Simulation summary

formula, system, functional, remark, result
non-crystalline Ta2O5 carrying 4.7 OH per nm² of surface, "surface O atom (bonded to 2 H and Ta; donating an H bond to O; 2.1 Å below the adsorbate-free surface's top heavy atom) beside reacted acetic acid (split into C2H3O2 (on Ta) and H (on O)), areal coverage of 0.79 per square nanometer", r2SCAN ΔSCF on r2SCAN+rVV10 geometries, "its lab check passed, but had no case like this; one small patch, and a learned potential made the glass; the surface is metastable, as it has a lower form; other products may be lower", "EB(O 1s) (adsorbate-free surface E_vac = 0, calibrated to one experimental line) 538.08 eV; O 1s relative binding energy (substrate line set to zero) 2.84 eV; initial-state contribution to the O 1s core-level shift relative to the substrate peak 0.97 eV; core-hole screening contribution to the O 1s BE shift relative to the substrate signal 1.87 eV"
adsorbate-free Pd (111) facet, "O atom (bonded to C; O-C 1.17 Å; one of 2 alike) of intact adsorbed Mo(CO)6, areal coverage of 0.95 per square nanometer", r2SCAN ΔSCF on r2SCAN+rVV10 geometries, "its lab check passed, but had no case like this; at best metastable, as a reacted form is lower", "O 1s binding energy (referenced to the Fermi level, calibrated to one measured line) 531.32 eV"